| Crystal | Symmetry | Case | Functional | Remark | Result |
|---|---|---|---|---|---|
| wurtzite ZnO containing 8.33 at.% beryllium relative to total cations | - | (0001) film at -1% biaxial strain, one quasi-random Zn44Be4O48 cell | r²SCAN+rVV10 | the same calculation in HSE06 missed its lab check | calculated band gap (counting any defect levels) 1.46 eV |
| Si–O bond cleavage in Si(OSiH3)(OH)2-OSiH3 (a cluster model of SiO2) by HF in aqueous solution | - | 6 further explicit waters, etchant at 1 mol/L, associative path | ωB97M-V/C-PCM//B3LYP-D4 | this method missed its lab check | ΔG‡(25 °C, largest rise from reactants or any earlier minimum) 68.1 kJ/mol; log10 of the reaction rate per bond in 1/s from the Eyring equation at 25 °C with 1 M etchant 0.9 |
| gas-phase dissociative electron attachment e⁻ + InMe2(StBu) → InMe2⁻ + StBu | - | - | B2GP-PLYP-D3(BJ)//ωB97X-D3(BJ) | not checked against measurements | 0 K thermochemical threshold energy 1.99 eV |
| Si3N4 | P63/m | β-Si3N4-type structure, in compression along [2-1-10], other stresses relaxed | r2SCAN | the structure may change to another form before the highest stress | effective elastic modulus of the slowest sound wave at a compressive strain of 24% 25.2 GPa |